reaction of Ti(NH2)2Cl2 with NH3 to form Ti(NH2)3Cl and HCl in the gas phase by transition-state theory with Eckart tunneling on CCSD(T)//ωB97X-D3(BJ) (remark: the same calculation in ωB97M-V missed its lab check on rates; its basis overbinds saddles with such heavy atoms, so the barrier is probably too low) => log10 of the high-pressure-limit rate constant (cm³ molecule⁻¹ s⁻¹) at 100 °C -21.9, log10 of the high-pressure-limit rate constant (cm³ molecule⁻¹ s⁻¹) at 200 °C -20.1, log10 of the high-pressure-limit rate constant (cm³ molecule⁻¹ s⁻¹) at 300 °C -18.9, log10 of the high-pressure-limit rate constant (cm³ molecule⁻¹ s⁻¹) at 400 °C -18.1
reaction of SiH2Cl2 with CH3C(O)OH to form SiHCl2OC(CH3)(O) and H2 in the gas phase by transition-state theory with Eckart tunneling on CCSD(T)//ωB97X-D3(BJ) (remark: the same calculation in ωB97M-V missed its lab check on rates) => log10 of the high-pressure-limit rate constant (cm³ molecule⁻¹ s⁻¹) at 100 °C -26.7, log10 of the high-pressure-limit rate constant (cm³ molecule⁻¹ s⁻¹) at 200 °C -24.3, log10 of the high-pressure-limit rate constant (cm³ molecule⁻¹ s⁻¹) at 300 °C -22.7, log10 of the high-pressure-limit rate constant (cm³ molecule⁻¹ s⁻¹) at 400 °C -21.6